Calculations on Ru substituting for Ir in IrNi2Zn4 (I4/mmm) (1 in 4) with PBEsol yield a substitution energy of 0.7 eV.
Calculations on the Cd(Al) defect in Rh3Al (P4/mbm) (site fraction 1/8) with MACE-MPA-0 (machine-learned potential) yield a substitution energy of 2.8 eV.
With r²SCAN+rVV10, we obtain for S substituting for N (next to 4 Al) in Sc2Al3N5 (Imm2) (1 in 25) (remark: doubtful: it includes the strain energy of another functional's geometry) a substitution energy of 1.8 eV.
Calculations on the In(Sc) defect in ScTe (P6_3/mmc) (site fraction 1/16) with r2SCAN yield a substitution energy of 2.2 eV.
Calculations on the Na(As) defect (6-fold site) in As2Se3 (C2/m) (site fraction 1/12) with r²SCAN+rVV10 yield a substitution energy of -0.6 eV.
Calculations on the Fe(Mn) defect in TiW2Mn (F-43m) (site fraction 1/8) with r2SCAN yield a substitution energy of 0.2 eV.
With HSE06, we obtain for the Cr(Mo) defect (site 1 of 2) in Ta4NbMo2C7 (Cm) (site fraction 1/6) (remark: doubtful: the cell isn't fully relaxed) a substitution energy of -0.1 eV.
With HSE06, we obtain for the Ir(Rh) defect in La7Rh3 (P6_3mc) (site fraction 1/12) (remark: doubtful: it includes the strain energy of another functional's geometry) a substitution energy of 0.0 eV.
Calculations on the P(S) defect in CdZnSSe (P-4m2) (site fraction 1/8) with HSE06 (remark: doubtful: it includes the strain energy of another functional's geometry) yield a substitution energy of 2.8 eV.
With PBEsol, we obtain for the Sn(Ga) defect in In2GaP2As (I-4m2) (site fraction 1/5) a substitution energy of 1.1 eV.
Calculations on Te substituting for Sb in Ca3InNSb2 (Immm) (1 in 10) with r2SCAN yield a substitution energy of -1.3 eV.
With SevenNet-0 (machine-learned potential), we obtain for the O(F) defect in PdPbF6 (R-3) (site fraction 1/24) a substitution energy of 2.5 eV.
Calculations on the Sn(Ga) defect (4-fold site) in Sr2Pt4Ga3Bi (C222) (site fraction 1/9) with r2SCAN yield a substitution energy of 0.1 eV.
Calculations on S substituting for C (next to 2 Ge and 2 Si) in Ge3Si7C2 (Cm) (1 in 6) with r²SCAN+SOC (remark: doubtful: it includes the strain energy of another functional's geometry) yield a substitution energy of -0.2 eV.
Calculations on In substituting for Ga in Ba4SrGaAl5 (P-6m2) (1 in 4) with PBEsol yield a substitution energy of -0.4 eV.
With PBEsol, we obtain for Sb substituting for P (site 3 of 3) in Ga3Al2P5 (C2) (1 in 15) a substitution energy of 1.0 eV.